DFT results

crystal; case; method; remark; log10 γ (reaction probability per gas-phase collision with the surface, no blocking by the layer, 300 °C)
dissociation of adsorbed N₂H₄ into 2 adsorbed NH₂ on Ru(0001) with 9.8 preadsorbed NH per nm²; 1.02 nm² cell; harmonic transition-state theory on optB88-vdW//rev-vdW-DF2; "the same calculation in rev-vdW-DF2 missed its lab check on clean surfaces' barriers; the barrier may be too high, as the path starts above the reactants' lowest state; the layer rearranges into a higher form than its reference, and a lower one may exist; any barrier to entering the layer is left out"; -2.3
reaction HCl* → Cl* + H* on Al-terminated θ-CuAl2(001) precovered with 9.6 Cl per nm²; 1.46 nm² cell; harmonic transition-state theory on optB88-vdW//rev-vdW-DF2; "the same calculation in rev-vdW-DF2 missed its lab check on clean surfaces' barriers; the layer has a lower arrangement that the search missed; the surface itself rearranges; may include a further rebuilding of the surface; any barrier to entering the layer is left out"; -3.3
dissociation of adsorbed O₂ into 2 adsorbed O atoms on Rh(211) at an O precoverage of 16.9 nm⁻²; 1.07 nm² cell; harmonic transition-state theory on rev-vdW-DF2; "this method missed its lab check on clean surfaces' barriers; the layer has a lower arrangement that the search missed; the surface itself rearranges; may include a further rebuilding of the surface; the layer is metastable; any barrier to entering the layer is left out"; 0.0
reaction Mo(PhEt)2* → Mo(cyclo[C(CHCH3)CHCHCHCHCH])(PhEt)* + H* on Mo(110) precovered with 1.1 PhEt per nm²; 1.75 nm² cell, PhEt: ethylbenzene; harmonic transition-state theory on rev-vdW-DF2; "this method missed its lab check on clean surfaces' barriers; any barrier to entering the layer is left out; may be too fast, as any rise to the separated fragments isn't counted"; 0.0
elementary step HCOOH* → HCOO* + H* on F-covered Ir(111) with 11.6 preadsorbed F atoms per nm²; 1.03 nm² cell; harmonic transition-state theory on RPBE//rev-vdW-DF2; "the barrier may be too high, as the path starts above the reactants' lowest state; any barrier to entering the layer is left out"; -7.6